Simulation summary

Task: estimate the r²SCAN+rVV10 result for the (10-10) Cd2 Se1 Te2 Zn1 surface [P3m1, trigonal].
Answer: surface formation energy 0.54 J/m^2

Task: estimate the DFT-r2SCAN result for the (101) surface of Mg2CdSe3 [Cc].
Answer: surface formation energy 0.48 J/m^2